{"formula": "amorphous indium-gallium oxide (1:5 In:Ga)", "case": "O atom (bonded to 1 In and 2 Ga; 3.24 Å from the defect) at an O vacancy (charge +2; the missing O was bonded to 3 Ga; nearest metals Ga at 1.9 Å, Ga at 2.2 Å, Ga at 2.8 Å, Ga at 3.0 Å and Ga at 3.3 Å)", "xc": "r2SCAN meta-GGA", "remark": "not checked against measurements; a learned potential made the glass; includes a lasting rearrangement of the glass; without the cell's charged background, about 0.2 eV higher per unit of positive charge; with the core hole its sign may differ", "initial-state contribution to the O 1s binding energy shift from the average over O atoms in the defect-free film [eV]": 0.07, "initial-state ΔBE(O 1s) vs. the same atom without the defect [eV]": 0.32}
{"formula": "diffusion of the pair of substitutional Cu and a vacancy on Ni sites along the Σ7 (321)[-111] symmetric tilt grain boundary in CsCl-type NiAl", "xc": "RPBE", "remark": "not checked against measurements", "Em along [-111] [eV]": 1.87, "Em along [1-45] [eV]": 1.88, "minimum migration barrier over directions, relative to the bulk value [eV]": -0.53, "migration barrier in the easiest direction minus the bulk's, plus the segregation energy [eV]": -0.84}
{"formula": "amorphous Ga-Zn oxide (Ga:Zn = 5:1)", "case": "Ga atom (bonded to 4 O; 3.29 Å from the defect) at an O vacancy holding one H (charge +1; as H on metal; the missing O was bonded to 2 Ga and 1 Zn; nearest metals Ga at 2.0 Å, Ga at 2.0 Å, Zn at 2.6 Å, Ga at 3.1 Å and Ga at 3.3 Å)", "xc": "HSE06 on r²SCAN geometries", "remark": "such values missed their lab check; a learned potential made the glass", "nuclear quadrupole coupling constant C_Q of ⁷¹Ga [MHz]": 18.8}
{"formula": "bare AlN(10-10) surface", "case": "C atom (in C4F3; bonded to F and C, and to Al of the surface) of reacted hexafluorobutadiene (split into 3 × F (on Al) and C4F3 (on Al and N)), adsorbed at a surface density of 1.08 × 10¹⁴ per cm²", "xc": "r²SCAN ΔSCF on r²SCAN+rVV10 geometries", "remark": "its lab check passed, but had no case like this; other products may be lower", "C 1s binding energy (referenced to the vacuum level of the adsorbate-free surface, calibrated to one measured line) [eV]": 290.25}
{"formula": "bare InAs(110)", "case": "band of the rock of CH3 bonded to Si (mixed with the antisymmetric Si-C stretch of CH3 bonded to Si; the 3rd highest in wavenumber of 3 such; 2 modes per cell) at the reacting site after the step SiMe3(NMe2) → SiMe3* + NMe2*, 1.6 nm² cell", "xc": "r²SCAN+rVV10", "remark": "not checked against measurements; the product may have lower forms", "IR intensity per cell with the field normal to the surface [km/mol]": 0.2}
{"formula": "hexagonal La2O3", "case": "Sb incorporated on the La sublattice (Sb_La), spin state with total moment 1 μB for defect charge +1 and 0 μB for defect charge 0", "xc": "r2SCAN meta-GGA", "remark": "one charge is never the lowest (negative U); the host also self-traps holes; such energies were too low in their lab check", "vertical emission energy for radiative hole capture at charge state 0 [eV]": 0.23, "vertical optical ionization energy, hole to the valence band, initial charge state +1 [eV]": 2.26}
{"formula": "NH2- and NH-covered beta-phase Si3N4(0001) (6.0 and 6.0 per nm², respectively)", "case": "N atom (in H8NSi3; bonded to 3 Si) of the adsorbed product of the step N-H* + SiH3(NSi2H6) → N-SiH2(NSi2H6)* + H2, adsorbed at a surface density of 0.67 × 10¹⁴ per cm²", "xc": "PBEsol ΔSCF on r²SCAN+rVV10 geometries", "remark": "its lab check passed, but had no case like this; the product may have lower forms", "N 1s binding energy (referenced to the vacuum level of the adsorbate-free surface, calibrated to one measured line) [eV]": 402.35, "ΔEB(N 1s) relative to the substrate line [eV]": 1.80}
{"formula": "hexagonal BN", "case": "Si incorporated on the B sublattice (Si_B), spin state with total moment 0 μB for defect charge +1 and 1 μB for defect charge 0", "xc": "HISS", "remark": "one vibration describes it poorly; such values missed their lab check", "Huang-Rhys parameter for charge state +1, from the relaxed geometry of charge state 0": 44, "effective mode energy in charge state +1, one-dimensional +1/0 configuration coordinate [meV]": 43, "effective mode energy in charge state 0, one-dimensional +1/0 configuration coordinate [meV]": 26, "PL band width W(0 K) for hole capture by the 0 state [eV]": 0.45}
{"formula": "AbC AcB-stacked antiparallel heterobilayer of MgCl2 on PtSe2", "case": "stacking order: bottom → top, anions: uppercase, in-plane lattices: strained to match", "xc": "HSE06-D3(BJ) on r²SCAN+rVV10 geometries", "remark": "not checked against measurements", "change in electrostatic potential from the bottom vacuum to the top vacuum [mV]": 146.7}
{"formula": "thermal ALD of IrSi on Si-terminated IrSi(011) (axes b < a < c) from IrCl(CO)3, then SiH3Cl", "case": "doses: 10 Pa for 2 s then 100 Pa for 10 s, with 5 s purges", "xc": "a mean-field microkinetic model on r²SCAN+rVV10//rev-vdW-DF2 (worse than guessing on published processes)", "remark": "this model missed its lab check; growth from the precursor alone may be false; the model has no sink for the precursor's carbon, so any that stays limits growth; some by-products' volatility is assumed; the window has gaps; a dose's limit may be the assumed depth at some temperatures; near this end, the deposit may be partly another silicide or the metal", "lowest deposition temperature within the ALD window, scanned from 50 to 400 °C [°C]": 175}
{"formula": "the gas-phase protolysis Ta(CH3)3ClF + HF → Ta(CH3)3F2 + HCl", "xc": "PW6B95-D3(BJ)//ωB97X-D3(BJ)", "remark": "the same calculation in ωB97M-V missed its lab check on activation energies", "activation enthalpy at 298 K relative to the separated reactants on the singlet surface [kJ/mol]": 20.1}
{"formula": "amorphous phase of In-Ga-Zn-O with 10:1:1 cation stoichiometry", "case": "O atom (bonded to 4 In and 1 Zn at 2.19 to 2.46 Å), quenched, defect-free, sample ID 7", "xc": "r²SCAN with semicore states", "remark": "such values missed their lab check; a learned potential made the glass", "¹⁷O C_Q [MHz]": 0.72}
{"formula": "gas-phase proton-transfer reaction Sc(OH)Cl2 + H2O → Sc(OH)2Cl + HCl", "xc": "r²SCAN-D4//ωB97X-D3(BJ)", "remark": "the same calculation in ωB97M-V missed its lab check on transition metals' reaction enthalpies", "reaction enthalpy ΔHr (298 K) [kJ/mol]": 37.7}
{"formula": "InGaZnO4", "sg": "P2/m", "case": "Li on Zn's site next to N on O's site, with its cations ordered, on the O site with 2 Ga + 2 Zn neighbours at a mean 2.03 Å, net spin 0 μB at charge 0 and 1 μB at charge -1, in a metastable form at charge 0", "xc": "DD-r²SCAN", "remark": "one charge is never the lowest (negative U); a lower electronic state was found", "generalized coordinate change ΔQ, charge states 0/-1 [amu^½ Å]": 1.99, "maximum displacement of any atom between the q = 0 and q = -1 geometries [Å]": 0.10}
{"formula": "nitrogen on the oxygen site near the interface of a-SiO2 on a-InGaZnO4", "case": "distance to interface 1 = 3.0 Å, in a-InGaZnO4, nearest neighbors 1 × Ga, 1 × In, 2 × Zn", "xc": "TASK", "remark": "one site in one model; shallow levels aren't counted; includes a wider rearrangement of the stack; a more oxidized form may be more stable", "most stable defect charge state with the Fermi energy at the amorphous InGaZnO4 valence-band edge [e]": 5, "thermodynamically stable charge state for EF at the a-InGaZnO4 CBM [e]": -1}
{"formula": "the first transition state in the aqueous cleavage of the Si-N bond of Si(CH3)2(NH2)-NHSiH3 (a cluster model of SiCN) by F⁻ with NH4⁺", "case": "3 further explicit waters, etchant at 1 mol/L, its parts already together, associative path; at this point: Si-F forms and H transfer", "xc": "ωB97M-V/SMD//B3LYP-D4", "Si-N WBO (bond to leaving group)": 0.49, "central Si atomic charge (IAO) [e]": 1.58, "leaving-nitrogen IAO charge [e]": -1.07, "Si-F WBO (bond being formed)": 0.34}